Computed values

## Cu2CdSnS3Se (Cm, monoclinic), neutral sulfur-on-selenium antisite (S_Se), cell size N_atoms = 32
HISS results
calculated HOMO-LUMO gap: 1.441 eV

## GaPSe4 (P-42c), Cl substituting for Se, 1 in 32
LDA results
calculated HOMO-LUMO gap: 0.275 eV

## Sb4Te3 (R-3m, rhombohedral), sodium substituting for antimony (Na_Sb) (6-fold site), 1 out of 16
PBEsol results
calculated HOMO-LUMO gap: 0.000 eV

## Ga2AlNP2 (P3m1, trigonal), silicon substituting for aluminum (Si_Al) (next to 4 P), 1 out of 6
HSE06 results
calculated HOMO-LUMO gap: 0.000 eV

## LiFeAl2O6 (C2/m, monoclinic), manganese substituting for iron (Mn_Fe), 1 out of 5
N12 results
remark: not the ground state
calculated HOMO-LUMO gap: 0.224 eV

## beta-Ga2Se3, nickel substituting for gallium (Ni_Ga) (site 2 of 2), dopant: Ni, 8.33%
HSE06 results
calculated HOMO-LUMO gap: 0.547 eV
net spin magnetization integrated over the cell: 3 μB
largest local magnetic moment (spin contribution): 1.554 μB

## Hg3ZnS2Se2 (Pmm2, orthorhombic), arsenic substituting for selenium (As_Se), 1 out of 8
PBEsol results
calculated HOMO-LUMO gap: 0.000 eV

## Ba2Mg2Sb2O (P6_3/mmc, hexagonal), neutral antimony vacancy (V_Sb), cell size N_atoms = 42
TASK results
calculated HOMO-LUMO gap: 0.000 eV

## Ga3NAs2 (Pmm2), neutral As vacancy (site 1 of 3), 24-atom cell
HSE06 results
calculated HOMO-LUMO gap: 0.000 eV

## In4N3As (P3m1, trigonal)
r2SCAN results
calculated HOMO-LUMO gap: 0.000 eV

## AgCu2BiF8 (I422), Fe substituting for Cu, 1 in 4
HISS results
calculated HOMO-LUMO gap: 2.983 eV
net spin magnetization integrated over the cell: 7 μB
largest local magnetic moment (spin contribution): 3.546 μB

## SnSi7C8 (Fmm2, orthorhombic), indium substituting for silicon (In_Si) (site 1 of 3), 1 out of 14
HSE06 results
calculated HOMO-LUMO gap: 0.000 eV

## HgGa4Sb4Te (R3m), Sn substituting for Sb (site 3 of 4), 1 in 16
rVV10 results
calculated HOMO-LUMO gap: 0.000 eV

## ScGa3Al3N7 (R3m, rhombohedral), carbon substituting for nitrogen (C_N) (site 4 of 7), dopant: C, 14.3%
HSE06 results
calculated HOMO-LUMO gap: 0.000 eV

## Li2MnSiO4 (Pmn2_1, orthorhombic), iron substituting for manganese (Fe_Mn), 1 out of 4
HSE06 results
calculated HOMO-LUMO gap: 3.555 eV
net spin magnetization integrated over the cell: 19 μB
largest local magnetic moment (spin contribution): 4.538 μB

## ScAuOSe (P2_1, monoclinic), neutral selenium-on-gold antisite (Se_Au) (6-fold site), cell size N_atoms = 32
PBEsol results
remark: doubtful: the cell, or its vacuum, may be too small for this result
calculated HOMO-LUMO gap: 0.000 eV

## Zr2Sn3S10 (P-3m1, trigonal), neutral tin vacancy (V_Sn) (site 1 of 2), cell size N_atoms = 45
rVV10 results
calculated HOMO-LUMO gap: 0.000 eV

## Ti4PdS8 (I-4m2, tetragonal), neutral palladium-on-titanium antisite (Pd_Ti), cell size N_atoms = 26
r2SCAN results
calculated HOMO-LUMO gap: 0.000 eV

## Ga2PAs (R3), Hg substituting for Ga (site 3 of 4), 12.5% Hg
PBEsol results
calculated HOMO-LUMO gap: 0.000 eV

## Fe3GaSn2 (P6/mmm, hexagonal), neutral gallium-on-iron antisite (Ga_Fe), cell size N_atoms = 36
r2SCAN results
calculated HOMO-LUMO gap: 0.000 eV

## In3GaAsSb3 (R3m, rhombohedral), cadmium substituting for indium (Cd_In) (next to 3 As and 1 Sb), 1 out of 12
HSE06 results
calculated HOMO-LUMO gap: 0.000 eV

## In4Ga2As3Sb3 (P1, triclinic), neutral gallium-on-antimony antisite (Ga_Sb) (next to 1 Ga and 3 In), cell size N_atoms = 36
HSE06 results
calculated HOMO-LUMO gap: 0.000 eV

## In5GaSb6 (P1)
vdW-DF3-opt1 results
calculated HOMO-LUMO gap: 0.000 eV

## wurtzite-stannite Cu2ZnGeS4 (Pmn21), Pt substituting for Cu, 1 in 8
HISS results
calculated HOMO-LUMO gap: 1.525 eV
net spin magnetization integrated over the cell: 1 μB
largest local magnetic moment (spin contribution): 0.479 μB